{"compound": "monoclinic K4Au8Ga", "space_group": "#12", "method": "DFT-r2SCAN", "volume [Å³ per atom]": 25.1}
{"compound": "Sc3CuN", "space_group": "Cmcm", "method": "DFT-r2SCAN", "volume [Å³ per atom]": 16.3}